DFT results

At the r2SCAN+rVV10 level, trigonal Br<sub>9</sub>Cu<sub>2</sub>MgRb<sub>3</sub> (P-3m1) shows a net magnetic moment μ of 0.00 μB/atom.

At the r²SCAN level, monoclinic Mn<sub>3</sub>Zn<sub>22</sub> (C2/m) shows a net magnetic moment μ of 0.15 μB/atom.

At the r²SCAN level, triclinic Gd<sub>2</sub>MoO<sub>12</sub>Se<sub>3</sub> (P-1) shows a net magnetic moment μ of 0.00 μB/atom.

At the r²SCAN level, rhombohedral Ba<sub>2</sub>O<sub>9</sub>Re<sub>2</sub>Sr (R-3m) shows a net magnetic moment μ of 0.00 μB/atom.

According to r²SCAN, Sc5TiZn6 (Cmmm) has a net magnetic moment μ of 0.00 μB/atom.

At the r²SCAN level, hexagonal Al<sub>3</sub>FeSc<sub>2</sub> (P6<sub>3</sub>/mmc) shows a net magnetic moment μ of 0.00 μB/atom.

According to r²SCAN, tetragonal PdPt<sub>2</sub>Ru (P4/mmm) has a net magnetic moment μ of 0.00 μB/atom.

According to r²SCAN, orthorhombic Ag<sub>3</sub>AuF<sub>8</sub> (C222) has a net magnetic moment μ of 0.00 μB/atom.

According to r2SCAN+U, monoclinic Ca<sub>2</sub>MnO<sub>6</sub>Rh (P2<sub>1</sub>/m) has a net magnetic moment μ of 0.20 μB/atom.

At the r2SCAN+rVV10 level, Ba3Bi (P21/m) shows a net magnetic moment μ of 0.21 μB/atom.

At the r²SCAN level, Zr2V12P7 (P-6) shows a net magnetic moment μ of 0.03 μB/atom.

At the r²SCAN level, GdYSe₂F₂ (P4mm, #99) shows a net magnetic moment μ of 0.00 μB/atom.

At the r²SCAN level, rhombohedral HfMn<sub>4</sub>Zr (R3m) shows a net magnetic moment μ of 0.73 μB/atom.

At the r²SCAN level, monoclinic C<sub>3</sub>Cr<sub>4</sub>Ga<sub>3</sub>Sc<sub>2</sub> (C2/c) shows a net magnetic moment μ of 0.00 μB/atom.

At the r²SCAN level, cubic Fe<sub>2</sub>IrTi (F-43m) shows a net magnetic moment μ of 1.25 μB/atom.

According to r2SCAN+U+rVV10, InVSbF6 (P3) has a net magnetic moment μ of 0.33 μB/atom.

According to r2SCAN+U, triclinic CrO<sub>8</sub>P<sub>2</sub>Ti (P1) has a net magnetic moment μ of 0.00 μB/atom.

At the r²SCAN level, trigonal O<sub>9</sub>ScSr<sub>3</sub>Ti<sub>2</sub> (P-3m1) shows a net magnetic moment μ of 0.07 μB/atom.

At the r²SCAN level, monoclinic CoNi<sub>2</sub> (Cm) shows a net magnetic moment μ of 1.11 μB/atom.

At the r2SCAN+rVV10 level, orthorhombic BrPuTe (Cmcm) shows a net magnetic moment μ of 0.00 μB/atom.

According to r²SCAN, TiNb2Mn3 (P4/mmm) has a net magnetic moment μ of 0.09 μB/atom.

According to r2SCAN+U, Sr2CoPdO5 (Cmc21) has a net magnetic moment μ of 0.00 μB/atom.

At the r2SCAN+U+rVV10 level, monoclinic AgCl<sub>5</sub>FeRb (C2/c) shows a net magnetic moment μ of 0.00 μB/atom.

At the r2SCAN+U level, CaPuO2Br (P21/m) shows a net magnetic moment μ of 0.00 μB/atom.